monoclinic Fe2SeS3 [Pm] (at a temperature of 600 K) was studied in r²SCAN, where its median free path (heat carriers) equals 23 nm, its median speed (heat carriers) equals 3.8 km/s and its median lifetime (heat carriers) equals 5.9 ps.
Ca5P3F [P63/mcm] was studied in r2SCAN + SOC, where its undoped Seebeck coefficient (a, 600 K) equals 683 μV/K, its undoped Seebeck coefficient (a, 900 K) equals 448 μV/K, its undoped Seebeck coefficient (c, 600 K) equals 601 μV/K and its undoped Seebeck coefficient (c, 900 K) equals 411 μV/K.